Computed values

compound	symmetry	case	functional	remark	result
Cs6OBr4	No. 167	(0001) in-plane biaxial strain of +1.6%	DFT (PBE)	-	energy relative to the unstrained cell 1.193 meV/atom; mean in-plane stress, positive in tension 0.270 GPa
ordered MoS1.5Se0.5	-	freestanding sheet, isotropic in-plane strain of +1%	GFN1-xTB (tight binding)	-	energy relative to the unstrained cell 2.030 meV/atom; mean in-plane stress, positive in tension 1.018 N/m
Rh3Co7	P3m1	+1% biaxial strain in the (0001) plane	DFT (PBEsol)	doubtful	energy relative to the unstrained cell 3.606 meV/atom
Bi3AsSe6	-	freestanding sheet, uniaxial strain of +2.4% parallel to the shortest primitive vector	PBE0@PBE	-	theoretical band gap 1.7 eV
AlCu	No. 123	(110) in-plane biaxial strain of -2%	DFT (PBEsol)	without LO-TO splitting	top optical phonon 296 cm-1
Cd4SSeTe2	No. 6	-	DFT (PBE)	-	shortest distance from Cd to its first shell of neighbours 2.571 Å; longest distance from Cd to its first shell of neighbours 2.869 Å
ordered Sn0.5Ge0.5Se2	No. 164	-2.4% axial strain in the [0001] direction	r2SCAN+D3(BJ)	-	mean transverse strain 0.245 %
InVO2S2	No. 65	-	AM05	-	theoretical band gap 0.0 eV
MnAuNiIn	No. 216	shear strain of +3.38% between the [110] and [001] directions	DFT (PBEsol)	-	density of states within about 0.2 eV of the Fermi level 0.568 states/eV per atom; mean Fermi velocity 5.732 10⁵ m/s; spin polarisation near the Fermi level -29.67 %; largest spin moment on one atom 3.683 μB; energy relative to the unstrained cell 2.891 meV/atom; shear stress 1.752 GPa
NbSSe	-	freestanding sheet, isotropic in-plane strain of +1%	DFT (PBE)	doubtful	work function 5.7 eV
YSc2N3	Immm	+1% uniaxial strain along [100], other dimensions held	WC	-	theoretical band gap 0.0 eV
In2Ga3Al3N8	Pm	-	DFT (LDA)	-	hole mass (harmonic mean over directions) 0.606 m_e